First-principles data

hydrogenated amorphous silicon, with 10% H (modelled as H12Si108), reaction Si-Si + CH3OH → Si-OCH3 + H-Si of one molecule with one Si-Si bond, at one 2.45 Å bond picked for a low transition state, with the attacked Si bonded to 1 H and 3 Si, and the leaving Si to 4 Si at angles of 109°, 119° and 122° to the bond, with the molecule beside it, before it reacts by r²SCAN+rVV10 (remark: a learned potential made the glass) → distance d between the Si at the site of attack and the leaving Si 2.45 angstrom, Si(attacked)–O(molecule) distance 3.20 angstrom, distance between the O of the molecule and the transferred H 0.97 angstrom, interatomic distance between the departing Si and the migrating H 4.73 angstrom